Computed values

Task: estimate the r2SCAN+rVV10 + harmonic transition-state theory on rescaled r2SCAN geometries and vibrations result for B_i diffusion in titanium carbide (TiC) [Fm-3m] (in 1 bar B2H6 + 1 bar H2, dilute limit assumed, compound phases excluded) (remark: not checked against measurements).
Answer: log10 of the permeability in atoms/(m s) (100 °C) -15.1, log10 of the permeability in atoms/(m s) (400 °C) 3.9 and log10 of the permeability in atoms/(m s) (800 °C) 12.9